Simulation summary

With r²SCAN+rVV10, we obtain for 4H-GaSe (orbitals: Ga Se) an E_exfol of 15.3 meV Å⁻², a relative Ga-s weight at the valence band edge of the isolated layer of 6 %, a Ga p-projected share of the highest occupied states of the isolated monolayer of 17 %, a relative Se-s weight at the valence band edge of the isolated layer of 0.00 %, a Se p-projected share of the highest occupied states of the isolated monolayer of 73 % and a monolayer CBM Ga(s) fraction of 33 %.
Calculations on ScTe3 (space group No. 63) with r²SCAN+D4 yield an E_exfol of 20.5 meV Å⁻² and a non-dispersion part of the exfoliation energy of 6.51 meV Å⁻².
Calculations on GeAs2 (space group Pbam) with r²SCAN+D4 yield an E_exfol of 18.9 meV Å⁻².
With r²SCAN+D4, we obtain for Nd2Te5 (space group No. 63) an E_exfol of 18.31 meV Å⁻².
With r²SCAN+rVV10, we obtain for ZnIn2TeS3 (space group Pm) (orbitals: In S Te Zn) an E_exfol of 16.8 meV Å⁻², a relative In-s weight at the valence band edge of the isolated layer of 0.00 %, an In p-projected share of the highest occupied states of the isolated monolayer of 3 %, a relative S-s weight at the valence band edge of the isolated layer of 0.00 %, a S p-projected share of the highest occupied states of the isolated monolayer of 1 % and a relative Te-s weight at the valence band edge of the isolated layer of 0.00 %.
With r²SCAN+rVV10, we obtain for HfTe3 (space group No. 11) an E_exfol of 23.97 meV Å⁻².
With r²SCAN+D3, we obtain for ordered GaSe0.5S0.5 (space group No. 164) an E_exfol of 16.8 meV Å⁻².
Calculations on Ta3Te2 (space group No. 139) with r²SCAN+rVV10 yield an E_exfol of 30.3 meV Å⁻² and a non-dispersion part of the exfoliation energy of 8.07 meV Å⁻².
Calculations on MoS6Ta2 (space group No. 8) with optB86b-vdW yield an E_exfol of 27.9 meV Å⁻².
Calculations on NiS3Sb (space group No. 12) with r²SCAN+rVV10 yield an E_exfol of 26.6 meV Å⁻² and a non-dispersion part of the exfoliation energy of 9.54 meV Å⁻².
Calculations on As4S3Se2 (space group No. 15) with r²SCAN+D4 yield an E_exfol of 17.0 meV Å⁻² and a non-dispersion part of the exfoliation energy of 6.95 meV Å⁻².